Within HISS, Cr₃Pd₂ (Fmmm) is found to have an electronic DOS in a window of about ±0.4 eV centered on the Fermi energy of 0.658 states/eV per atom.
Within r2SCAN meta-GGA, Ta₂Si (ditantalum silicide) (P3̄m1) is found to have an electronic DOS in a window of about ±0.4 eV centered on the Fermi energy of 0.396 states/eV per atom and a highest Γ-point phonon frequency of the simulation cell of 431.0 cm-1.
Within WC, CsCl-type CoGa is found to have an electronic DOS in a window of about ±0.4 eV centered on the Fermi energy of 0.615 states/eV per atom.
Within r2SCAN+SOC, Ga₂InPd₃Rh₃Zn₃ (Cmm2) is found to have an electronic DOS in a window of about ±0.4 eV centered on the Fermi energy of 0.328 states/eV per atom and a formation energy referenced to the P4mm phases of RhPdZnGa and RhPdZnIn of 17.32 meV per atom.
AlCdIr₂ (Cmmm) was studied in rev-vdW-DF2, where its electronic DOS in a window of about ±0.4 eV centered on the Fermi energy equals 0.463 states/eV per atom.
Within HSE06 hybrid DFT, HfRh₉V₂ (P3̄m1) is found to have an electronic DOS in a window of about ±0.4 eV centered on the Fermi energy of 0.428 states/eV per atom and a highest Γ-point phonon frequency of the simulation cell of 277.4 cm-1.
BiTiZr (I4/mmm) was studied in r2SCAN meta-GGA, where its electronic DOS in a window of about ±0.4 eV centered on the Fermi energy equals 1.023 states/eV per atom.
Within r2SCAN meta-GGA, ClF₅FrPt (Cm) is found to have an electronic DOS in a window of about ±0.4 eV centered on the Fermi energy of 0.922 states/eV per atom, a modulus of rigidity (Hill average) of 3.62 GPa, an E_Hill of 9.82 GPa, a highest Γ-point phonon frequency of the simulation cell of 607.4 cm-1, a Poisson's ratio (Voigt–Reuss–Hill average) of 0.357 and a longitudinal sound velocity v_l (polycrystalline) of 1.738 km/s.
AlCo₂Si (Immm) was studied in DFT (PBEsol), where its electronic DOS in a window of about ±0.4 eV centered on the Fermi energy equals 0.470 states/eV per atom, its electron spin polarization in an energy window around E_F equals 14.55 % and its maximum site-projected spin moment equals 0.592 Bohr magnetons.
HfPd₂Zr₃ (P4mm) was studied in r2SCAN+SOC, where its electronic DOS in a window of about ±0.4 eV centered on the Fermi energy equals 0.669 states/eV per atom.
Within SCAN, As₆CdGe₃Zn₂ (C2) is found to have an electronic DOS in a window of about ±0.4 eV centered on the Fermi energy of 0.106 states/eV per atom.
FeRh₁₀Ru (C2/m) was studied in PBEsol+SOC (remark: not the ground state), where its electronic DOS in a window of about ±0.4 eV centered on the Fermi energy equals 1.267 states/eV per atom, its maximum site-projected spin moment equals 2.871 Bohr magnetons and its magnitude of the largest atomic orbital magnetic moment equals 0.069 Bohr magnetons.
Within MS-B86bl, B₈TiY₃ (P6/mmm) is found to have an electronic DOS in a window of about ±0.4 eV centered on the Fermi energy of 0.303 states/eV per atom.
Ga₃HfNb₂Ni₆ (Immm) was studied in BEEF-vdW, where its electronic DOS in a window of about ±0.4 eV centered on the Fermi energy equals 0.700 states/eV per atom.
AgAl₉MoW (P312) was studied in DFT-LDA, where its electronic DOS in a window of about ±0.4 eV centered on the Fermi energy equals 0.448 states/eV per atom.
Cu₂HfRh₄Zr₅ (I4mm) (under biaxial strain of +3% in the (110) plane) was studied in HISS, where its electronic DOS in a window of about ±0.4 eV centered on the Fermi energy equals 0.564 states/eV per atom, its E_strain equals 7.096 meV per atom and its avg. in-plane stress (+ = tension) equals 2.474 GPa.